First-principles data

| formula | symmetry | functional | density ρ [g cm⁻³] | E_hull (compound itself excluded from the hull) [meV atom⁻¹] | cohesive energy per atom [eV per atom] | D(EF) [per eV per atom] |
|---|---|---|---|---|---|---|
| CaMg2Ni9 intermetallic | R-3m | r²SCAN | 6.54 | -2 | 4.07 | 0.75 |